Calculations on a substitutional Ag impurity in diamond cubic silicon (space group Fd-3m, cubic) (net magnetization 2 μB (q = +1), 1 μB (q = 0)) with DD-r2SCAN (remark: the spin is unsure; such values missed their lab check) yield a relaxation energy (charge +1, from the geometry of charge 0) of 0.07 eV, a Huang Rhys factor (charge +1, from the geometry of charge 0) of 3.9, an effective phonon energy (charge +1, along the +1/0 configuration coordinate) of 17 meV, a relaxation energy (charge 0, from the geometry of charge +1) of 0.08 eV, a Huang Rhys factor (charge 0, from the geometry of charge +1) of 4.9 and an effective phonon energy (charge 0, along the +1/0 configuration coordinate) of 17 meV.

With PBEsol ΔSCF on r2SCAN+rVV10 geometries, we obtain for a C atom (in C4H12NSi; bonded to 3 H and N; one of 2 alike) of reacted SiMe3(NMe2) (split into C4H12NSi (on Ir and O) and CH3 (on O)) on Ir(111), with a quarter layer of O in fcc hollows (2×2) (coverage 0.98 per nm²) (remark: its lab check passed, but had no case like this; other products may be lower) a core-level C 1s binding energy (from the Fermi level, calibrated to one measured line) of 285.17 eV.